diamond cubic Si, Pt$_{\mathrm{Si}}$-Sn$_{\mathrm{Si}}$ complex, charge -1, spin 1/2, about C1 symmetry, nucleus: Pt with 3 Si at 2.31 Å and 1 Sn at 2.56 Å, part of the defect and with the most spin by HSE06 (remark: transition-metal guests' couplings missed their lab check; sensitive to the k-mesh; much of the isotropic part may be the PAW potential's error; rough, as it's sensitive to the k-mesh; the orbital term is left out, and may be large) → smallest-magnitude principal value of the ¹⁹⁵Pt hyperfine tensor 309 MHz, ¹⁹⁵Pt principal hyperfine coupling constant (second largest in magnitude) -442 MHz, largest-magnitude principal value of the ¹⁹⁵Pt hyperfine tensor -615 MHz, core-polarization term of ¹⁹⁵Pt A$_{iso}$ -117 MHz